DFT results

ωB97M-V/SMD//B3LYP-D4 run on the aqueous cleavage of the Si-H bond of SiH(GeH3)F-H (a cluster model of SiGe) by water, 3 further explicit waters, in pure water, associative path (remark: this method missed its lab check) finished: G_rel of the reactant complex (RC) at 25 °C, with the infinitely separated reactants set to zero = 18.4 kJ/mol, first transition-state Gibbs energy referenced to infinitely separated reactants (silicon–oxygen bond formation and 2 hydrogen transfers, 25 °C) = 66.5 kJ/mol, ΔG of the adduct intermediate with respect to the separate reactants at 25 °C = 65.2 kJ/mol, free energy of the Si–H cleavage/H-transfer transition state TS2 at 25 °C relative to the reactants at infinite separation = 76.1 kJ/mol, free energy of the product complex with respect to the isolated reactants at 25 °C = -63.5 kJ/mol
r2SCAN with semicore states run on In-Ga-Zn oxide (amorphous, 4:2:3 metal atomic ratio), Zn atom (bonded to 4 O at 1.99 to 2.09 Å), defect-free, quenched sample 2 (remark: such values missed their lab check; a learned potential made the glass) finished: ⁶⁷Zn quadrupole coupling C_Q (eQV_zz/h) = 23.2 MHz
r2SCAN on r2SCAN+rVV10 geometries run on pristine (010) facet of Pnma NiSi (smallest lattice constant b), C atom (in C4H10Al; bonded to 2 H, C and Al) of reacted AlEt3 (split into C4H10Al (on Ni) and C2H5 (on Si)), coverage 0.89 per nm² (remark: the thin slab distorts; the surface is metastable, as it has a lower form; other products may be lower) finished: Bader atomic charge q(C) in the electronic ground state = -0.65 e, net Bader charge of the core-ionized carbon atom, core-hole charge included = -1.31 e, Bader electrons gained by the adsorbate upon core-hole creation (overestimates the charge transfer) = 0.59
PBE0-D3(BJ) run on gaseous HfCpMe3 finished: d_min(Hf-C), central atom to ligand = 2.213 angstrom, d_max(Hf-C), center to ligand = 2.512 angstrom, IAO partial charge of the central Hf atom = 1.48 e, q_Bader(Hf), central atom = 2.28 e
RPBE//rev-vdW-DF2 run on BBB/CoSi(100) with mixed Co/Si termination (remark: the same calculation in rev-vdW-DF2 missed its lab check; the surface itself rearranges; an adsorbed atom has sunk below the surface) finished: formation energy ΔEf with respect to gaseous BH3 and H2 = -1.13 eV
RPBE ΔSCF on r2SCAN+rVV10 geometries run on pristine RuAl(110), surface Al atom (bonded to 6 Ru and 2 Al, and to Ta of the adsorbate; 0.3 Å below the adsorbate-free surface's top heavy atom) beside intact adsorbed TaCl5, coverage 1.00 per nm² (remark: its lab check passed, but had no case like this; its calibration, in a metal, may not carry over; at best metastable, as a reacted form is lower) finished: Al 2p3/2 core-level binding energy (CLBE, Fermi-level reference, aligned to one measured peak) = 71.43 eV
r2SCAN+rVV10 run on native oxide of molybdenum, modeled as amorphous MoO3 with 4.1 OH per nm², reaction O-H* + MoO2Br2 → O-MoO2Br* + HBr, 1.46 nm² cell (remark: not checked against measurements; one patch of a glass that a learned potential made) finished: reaction energy including product desorption, relative to the separated reactants = 0.08 eV
r2SCAN+rVV10//rev-vdW-DF2 run on reaction Cu(dmap)* → Cu* + dmap* on Cu(111), dmap: 1-dimethylamino-2-propoxide (remark: the same calculation in rev-vdW-DF2 missed its lab check) finished: transition-state energy relative to the adsorbed reactant = 0.63 eV
B3LYP-D4/C-PCM with no outer waters run on aqueous [Hf(C2H4NO2)(OH)4]⁻, distorted octahedral, singlet, ligand bound by 1 amine N and 1 carboxyl O; ligand, in any protonation state: glycinate finished: highest harmonic vibrational frequency = 3860 cm⁻¹
PBEsol (partly with r2SCAN force constants) + T-matrix and Boltzmann transport run on 3C-SiC (space group F-43m), interstitial Au, charge +1, no free-carrier scattering (remark: the same calculation in r2SCAN missed its lab check on dopants that give free carriers; the defect's scattering is probably a little low; rough, as it's largely extrapolated to long waves; from a small supercell, whose images affect the defect strongly) finished: κph (T = 300 K, n_def = 1 × 10²¹ cm⁻³) = 28.7 W/(m·K)
binary-encounter-Bethe (BEB) theory on Hartree-Fock orbitals with an ωB97M-V threshold run on gaseous InMe2(vinyl), name: dimethyl(vinyl)indium (remark: not checked against measurements) finished: electron collisional ionisation rate coefficient in a Maxwellian plasma with kT_e = 2 eV = 5.1e-16 m³/s, electron collisional ionisation rate coefficient in a Maxwellian plasma with kT_e = 3 eV = 3.7e-15 m³/s, electron collisional ionisation rate coefficient in a Maxwellian plasma with kT_e = 5 eV = 2.2e-14 m³/s, electron collisional ionisation rate coefficient in a Maxwellian plasma with kT_e = 10 eV = 1.1e-13 m³/s
scalar-relativistic LDA run on single gas-phase pair of neutral V and As atoms, lowest electronic state found, relative to the separate atoms (remark: not checked against measurements) finished: V(r = 0.25 Å) = 8127.1 eV, V(r = 0.3 Å) = 5280.8 eV, V(r = 0.35 Å) = 3635.3 eV, V(r = 0.4 Å) = 2549.3 eV, V(r = 0.45 Å) = 1767.9 eV, V(r = 0.5 Å) = 1257.7 eV
HISS run on α-quartz SiO2 (space group P3221), B on Si's site next to a vacancy of O, net spin 0 μB at charge +1 and 1 μB at charge 0, in a metastable form at charge +1 finished: total mass-weighted distortion ΔQ (+1/0) = 3.53 amu^½ Å, largest single-atom relaxation between charge states +1 and 0 = 0.58 angstrom
r2SCAN run on In-Ga-Zn oxide (amorphous, 1:4:1 metal atomic ratio), In atom (neighbours O at 2.05, 2.11, 2.15, 2.19 and 2.20 Å; nearest metal Ga at 2.81 Å; 2.18 Å from the defect) at an O vacancy (charge +1; the missing O was bonded to 1 In and 2 Ga; nearest metals Ga at 1.7 Å, In at 2.2 Å, Ga at 2.7 Å, In at 3.4 Å and Ga at 3.4 Å) (remark: not checked against measurements; a learned potential made the glass; this method's Ga and In couplings were 30 to 70% too small in two measured radicals; the isotropic part lacks core polarization; this form is never the stable one in HSE06) finished: Fermi contact term for ¹¹⁵In = 626 MHz, principal ¹¹⁵In hyperfine coupling constant of least magnitude = 601 MHz, ¹¹⁵In hyperfine interaction along the principal axis of second-strongest coupling = 606 MHz, ¹¹⁵In hyperfine coupling tensor principal component (largest in magnitude) = 673 MHz
PBEsol ΔSCF on HSE06 geometries run on a-SiO2/a-InGaZnO4 stack (model 2), In atom (bonded to 1 N at 2.12 Å and 5 O at 2.13 to 2.31 Å; bonded to the added N; 1.8 Å into the amorphous InGaZnO4 from the interface) at N on O's site with added H (charge 0; 0.6 Å into the amorphous InGaZnO4 from the interface) in a stack (remark: atoms' shifts narrowly missed their lab check; one small model of the interface) finished: In 3d BE shift (reference: mean peak position inside the amorphous InGaZnO4, defect absent) = -0.02 eV, initial-state In 3d CLS vs. the mean line of the defect-free a-InGaZnO4 interior = -0.11 eV, core-hole relaxation contribution to the In 3d chemical shift vs. the defect-free a-InGaZnO4 interior average = 0.09 eV
HSE06 run on diffusion of the Ge interstitial or interstitialcy along the Σ7 (321)[-111] symmetric tilt grain boundary in diamond-cubic Si, charge 0 (remark: not checked against measurements) finished: activation energy for migration along [-111] = 2.05 eV, activation energy for migration along [1-45] = 2.05 eV, lowest activation energy for migration along the boundary minus that in the bulk = 1.36 eV, migration barrier in the easiest direction minus the bulk's, plus the segregation energy = -1.33 eV
HSE06 run on interstitial H near the interface of amorphous HfO2 on amorphous InGaZn4O7, 1.8 Å into the amorphous HfO2 from interface 1, bonded to 1 O at charge +1, bonded to 1 Ga + 1 Zn at charge -1, Fermi level at the VBM of amorphous InGaZn4O7, against H2 molecules (remark: one site in one model; its depth differs with its charge; not checked against measurements) finished: formation energy for a defect charge of -1 = 3.66 eV
LAK ΔSCF on r2SCAN geometries run on a-InGaZnO4 obtained at a quenching rate of 270 K ps⁻¹, Zn atom (neighbours O at 1.98, 2.07, 2.12 and 2.17 Å; H at 1.73 Å; nearest metal Zn at 2.78 Å; 1.73 Å from the defect) at interstitial H (charge -1; as H on metal; nearest metals Zn at 1.7 Å, In at 1.9 Å, Zn at 2.6 Å, Ga at 2.8 Å and Ga at 3.0 Å) (remark: not checked against measurements; a learned potential made the glass; usually not the lowest form at this charge; without the cell's charged background, about 0.2 eV higher per unit of positive charge) finished: Zn 2p binding energy relative to the average for zinc in the defect-free film = 0.25 eV
ωB97M-V//r2SCAN+rVV10 run on OH-terminated amorphous Ta2O5 (4.7 OH nm⁻²), reaction [C4H9O3P]H* + Ru(EtCp)2 → [C4H9O3P]Ru(EtCp)* + EtCpH (Ru(EtCp)2 = bis(ethylcyclopentadienyl)ruthenium) at a full inhibitor layer of butylphosphonic acid (bound by BuPO3H2 + OH* → PC4H10O3* + H2O; 4.7 per nm²), less one molecule per cell,, 1.27 nm² cell (remark: not checked against measurements; from a constrained structure, not a true saddle; one patch of a glass that a learned potential made; the reference layer relaxed to a lower form; the slab has a lower form) finished: saddle-point energy relative to the isolated reactants = 0.44 eV, activation barrier from the adsorbed state = 1.32 eV
ωB97M-V/SMD//B3LYP-D4 run on first transition state for H3PO4-assisted hydrolysis of the Si–N bond in the silicon nitride cluster model Si(NH2)(OH)2-NHSiH3 in aqueous solution, 3 further explicit waters, etchant at 1 mol/L, associative path; at this point: Si-O forms finished: Si-N Wiberg bond order (bond to the leaving group) = 0.81, intrinsic atomic orbital (IAO) charge on the Si center = 1.87 e, IAO charge on the leaving N = -1.20 e, Wiberg bond index (WBI) for the incipient Si–O bond = 0.08
HSE06 run on 2H-WSe2 (space group P63/mmc, No. 194), iron interstitial (Fe_i) (remark: a lower state may be missing; a charge may not be stable; this method missed its lab check) finished: q_max (stable charge states) = 2 e
r2SCAN-D4/SMD//B3LYP-D4 run on aqueous cleavage of the Si-Ge bond of Si(OSiH3)3-GeH3 (a cluster model of SiGe under its native oxide) by F⁻, 3 further explicit waters, etchant at 1 mol/L, associative path (remark: this method missed its lab check) finished: G_rel of the reactant complex (RC) at 25 °C, with the infinitely separated reactants set to zero = 40.3 kJ/mol, Gibbs free energy at 25 °C of adduct intermediate Int1 referenced to the infinitely separated reactants = 23.6 kJ/mol, ΔG of TS2 vs. separated reactants (Si–Ge cleavage, 25 °C) = 42.6 kJ/mol, free energy of intermediate 2, with the bond cleaved and a new group on the centre, relative to the isolated reactants at 25 °C = 20.5 kJ/mol, Gibbs energy ΔG of transition state 3 (silicon–oxygen bond formation) at 25 °C with respect to the reactants at infinite separation = 36.8 kJ/mol, relative Gibbs energy of IM3 at 25 °C (bond broken, new group bound to the center, separated reactants = 0) = 28.1 kJ/mol
DD-RSH-CAM run on CaF2 (space group Fm-3m, No. 225), silicon at the calcium position (Si_Ca) (remark: this charge state isn't settled) finished: minimum Si–F interatomic distance in charge state -3 = 2.20 angstrom, Si off-site displacement, q = -3 = 1.15 angstrom, minimum Si–F interatomic distance in charge state -4 = 2.33 angstrom, Si off-site displacement, q = -4 = 1.15 angstrom
DD-RSH-CAM run on HfZrO4 (space group P21, No. 4), magnesium at the hafnium position (Mg_Hf), an ordered alloy finished: minimum Mg–O interatomic distance in charge state +2 = 1.99 angstrom, Mg off-site displacement, q = +2 = 0.38 angstrom, minimum Mg–O interatomic distance in charge state 0 = 1.97 angstrom, Mg off-site displacement, q = 0 = 0.31 angstrom, minimum Mg–O interatomic distance in charge state -2 = 2.06 angstrom, Mg off-site displacement, q = -2 = 0.12 angstrom
ωB97M-V//ωB97X-D3(BJ) run on reaction Mo(CO)(N2)(g) + e⁻ → Mo(N2)⁺(g) + CO(g) + 2e⁻ (remark: not checked against measurements; a ground state's spin is unsure) finished: 0 K thermochemical limit for the reaction = 7.24 eV
PBEsol on r2SCAN geometries run on Ir (space group Fm-3m, No. 225), silver impurity atoms dissolved (remark: the same calculation in r2SCAN missed its lab check on differences between solutes) finished: Q_vac (equilibrium, from the most stable site) = 4.35 eV
HSE06 on r2SCAN geometries run on am-Ga2O3, O atom (neighbours Ga at 1.83 Å (which has 4 O), Ga at 2.05 Å (6 O), Ga at 2.08 Å (4 O), Ga at 2.14 Å (5 O); 2.99 Å from the defect) at an O vacancy (charge +1; the missing O was bonded to 3 Ga; nearest metals Ga at 1.9 Å, Ga at 2.3 Å, Ga at 2.9 Å, Ga at 3.2 Å and Ga at 3.5 Å) (remark: a learned potential made the glass; this form is never the stable one in HSE06) finished: local s spin magnetization inside the PAW sphere = 0.007 electrons, p component of the local spin magnetization in the PAW sphere = 0.041 electrons
r2SCAN + defect scattering theory run on TiSi (space group Pnma, No. 62), carbon interstitial (C_i) (remark: not checked against measurements; only the initial slope, as a whole at.% may add far less; another form has nearly the same energy) finished: orientationally averaged specific residual resistivity (dilute limit) = 32.7 μΩ cm per at.%, Δρ0,a/c in the dilute limit = 34.3 μΩ cm per at.%, residual resistivity increase per at.% of defects along [010], dilute limit = 32.5 μΩ cm per at.%, c-axis residual resistivity per atomic percent in the dilute limit = 31.3 μΩ cm per at.%
r2SCAN+rVV10 run on bare W(110), reaction MoOCl4 → MoOCl3* + Cl* (dissociative adsorption), 1.13 nm² cell finished: zero-point correction to ΔE_rxn, from the separated reactants to the product = 0.02 eV
r2SCAN+rVV10 run on parallel bilayer of PtS2 on GaS in AbbA AbC stacking, sites lettered from the bottom, anions in capitals, strained to a common lattice (remark: not checked against measurements) finished: stacking energy ΔE referenced to AbbA BcA = 76.42 meV per unit cell, van der Waals gap (distance between facing atomic planes) = 3.778 angstrom, electrostatic potential of the top vacuum region relative to the bottom one = -47.7 mV
harmonic transition-state theory on optB88-vdW//rev-vdW-DF2 run on formation of Al(N(CH3)2)* and H* from AlH(N(CH3)2)* on the NiAl(110) surface terminated by Al and Ni atoms (remark: the same calculation in rev-vdW-DF2 missed its lab check on barriers) finished: base-10 logarithm of the forward reaction rate constant in s⁻¹ at 200 °C = 10.2, base-10 logarithm of the forward reaction rate constant in s⁻¹ at 300 °C = 10.9, base-10 logarithm of the forward reaction rate constant in s⁻¹ at 400 °C = 11.5, lg(k_rev/s⁻¹) at 300 °C, site-normalised, unit coverages = 11.3
HSE06 on r2SCAN+rVV10 geometries run on (Y, Ta) co-doped monoclinic HfO2 (P21/c) with 6.25% Y and 6.25% Ta on the cation sites, stress-free, one quasi-random Hf28Y2Ta2O64 cell (remark: not checked against measurements) finished: highest occupied state relative to that of the ferroelectric Pca2_1 phase (anion alignment) = 0.03 eV, lowest unoccupied level relative to that of the polar Pca21 phase, aligned at the anions = -0.12 eV